Computed values

Crystal  Symmetry  Case  Functional  Remark  Result
GeSi3  P3m1  -1% biaxial strain in the (0001) plane  GFN1-xTB (tight binding)  -  E_strain 2.592 meV/atom; avg. in-plane stress (+ = tension) -1.845 GPa
MgAgAs-type HfNiSn  -  +3.6% biaxial strain in the (001) plane, other dimensions held  DFT (PBEsol)  -  E_strain 45.43 meV/atom; avg. in-plane stress (+ = tension) 10.20 GPa
InN  -  +2.4% uniaxial strain along [11-20]  PET-MAD-S 1.6 (machine-learned potential)  -  E_strain 4.026 meV/atom; uniaxial stress σ (positive in tension) 3.504 GPa
cubic Rb2Se  -  +0.75% biaxial strain in the (001) plane  MS2  -  E_strain 0.246 meV/atom; avg. in-plane stress (+ = tension) 0.212 GPa
LiF  -  +1% uniaxial strain along [001]  PET-MAD-S 1.6 (machine-learned potential)  -  E_strain 0.264 meV/atom; uniaxial stress σ (positive in tension) 1.000 GPa
AlB2N2P  I-4m2  -2.4% biaxial strain in the (001) plane  PET-MAD-S 1.6 (machine-learned potential)  -  E_strain 13.11 meV/atom; avg. in-plane stress (+ = tension) -9.574 GPa
TiSb2  I4/mcm  +1.5% biaxial strain in the (001) plane  vdW-DF2  -  E_strain 4.586 meV/atom; avg. in-plane stress (+ = tension) 1.625 GPa
φ-AgIn2  -  -1% biaxial strain in the (001) plane  DFT (PBEsol)  doubtful  E_strain 1.901 meV/atom
half-Heusler LiZnP  -  -1.5% uniaxial strain along [111]  r²SCAN+rVV10  -  E_strain 1.602 meV/atom; uniaxial stress σ (positive in tension) -2.176 GPa
CdTe  -  +3% biaxial strain in the (001) plane, other dimensions held  DFT (PBE)  -  E_strain 14.47 meV/atom; avg. in-plane stress (+ = tension) 1.985 GPa
W  -  +2% biaxial strain in the (111) plane  MACE-MPA-0 (machine-learned potential)  -  E_strain 21.03 meV/atom; avg. in-plane stress (+ = tension) 10.16 GPa
Al2PAs  P-4m2  +2% biaxial strain in the (001) plane  PET-MAD-S 1.6 (machine-learned potential)  -  E_strain 5.955 meV/atom; avg. in-plane stress (+ = tension) 2.159 GPa
α-quartz SiO2  P3121  +2% biaxial strain in the (0001) plane, other dimensions held  BKS (force field)  -  E_strain 3.009 meV/atom; avg. in-plane stress (+ = tension) 1.813 GPa
B2AsSb  R3m  +1.5% uniaxial strain along [0001]  PET-OMat-S+D3(BJ) (machine-learned potential)  -  E_strain 2.623 meV/atom; uniaxial stress σ (positive in tension) 3.700 GPa
Mg2Si  Fm-3m  -0.5% biaxial strain in the (110) plane  DFT (r2SCAN)  -  E_strain 0.477 meV/atom; avg. in-plane stress (+ = tension) -0.731 GPa
GaSb  -  +3% uniaxial strain along [001], other dimensions held  SevenNet-l3i5+D3(BJ) (machine-learned potential)  -  E_strain 4.287 meV/atom; uniaxial stress σ (positive in tension) 1.598 GPa